DFT results

According to transition-state theory on optB88-vdW//r2SCAN+rVV10, the reaction O-H* + Mo(cht)(CO)3 → O-Mo(CO)3(cht·H)* (Mo(cht)(CO)3 = tricarbonyl(cycloheptatriene)molybdenum) on amorphous Al2O3 with 7.2 OH per nm² (1.11 nm² cell, gas at 10 Pa) (remark: r2SCAN+rVV10 missed its lab check on sticking probabilities; a lower path may exist; one patch of a glass that a learned potential made; the slab has a lower form; with estimated vibrations) has a log10 of the first-order rate constant for reaction of the adsorbed species, in s⁻¹, at 250 °C of -0.1. According to transition-state theory on optB88-vdW//r2SCAN+rVV10, the reaction [C7H5O2]* + Ru(tmm)(CO)3 → [C7H5O2]Ru(tmm)(CO)2* + CO (Ru(tmm)(CO)3 = tricarbonyl(trimethylenemethane)ruthenium) at a full inhibitor layer of benzoic acid (bound by PhCOOH + OH* → C7H5O2* + H2O; 0.7 per nm²) on model SiOCH: methylated a-SiO2, 2.8 Si-CH3 nm⁻², 1.4 OH nm⁻² (cell footprint 1.45 nm², gas pressure set to 10 Pa) (remark: not checked against measurements; an unconfirmed saddle; one patch of a glass that a learned potential made; the slab may have a lower form; with estimated vibrations) has a log10 of the first-order rate constant for reaction of the adsorbed species, in s⁻¹, at 250 °C of -4.4. At the transition-state theory on rev-vdW-DF2//r2SCAN+rVV10 level, the reaction Ru(chd)(CO)3 → Ru(chd)(CO)2* + CO (Ru(chd)(CO)3 = tricarbonyl(1,3-cyclohexadiene)ruthenium) at a full inhibitor layer of acetylacetone (enol) (bound by Hacac + NH2* → C5H7O2* + NH3; 3.4 per nm²) on a-Si3N4 slab terminated by NH2 (4.3 nm⁻²) and NH (4.3 nm⁻²) (cell footprint 1.16 nm², gas pressure set to 10 Pa) (remark: not checked against measurements; from a constrained structure, not a true saddle; its edge-sharing tetrahedra may be unusually reactive; one patch of a glass that a learned potential made; the slab has a lower form; with estimated vibrations) shows a log10 of the first-order rate constant for reaction of the adsorbed species, in s⁻¹, at 250 °C of -41.1. According to transition-state theory on ωB97M-V//r2SCAN+rVV10, the reaction HfCl4 → HfCl3* + Cl* at a full inhibitor layer of butylphosphonic acid (bound by BuPO3H2 + OH* → PC4H10O3* + H2O; 3.3 per nm²) on a-HfO2 with an OH site density of 6.7 sites/nm² (cell footprint 1.19 nm², gas pressure set to 10 Pa) (remark: not checked against measurements; a lower path may exist; from a constrained structure, not a true saddle; one patch of a glass that a learned potential made; the top may be a constrained point on the way into the layer; with estimated vibrations) has a log10 of the first-order rate constant for reaction of the adsorbed species, in s⁻¹, at 250 °C of 0.9. At the transition-state theory on optB88-vdW//r2SCAN+rVV10 level, the reaction Hf(OtBu)4 → Hf(OtBu)3* + OtBu* (Hf(OtBu)4 = tetrakis(tert-butoxo)hafnium) at a full inhibitor layer of butanethiol (bound by BuSH → C4H9S* + ½ H2; 5.7 per nm²), less one molecule per cell, on clean Ru(0001) (cell footprint 1.57 nm², gas pressure set to 10 Pa) (remark: not checked against measurements; from a constrained structure, not a true saddle; the inhibitors move aside, over an unknown barrier; with estimated vibrations) shows a log10 of the first-order rate constant for reaction of the adsorbed species, in s⁻¹, at 250 °C of -50.4.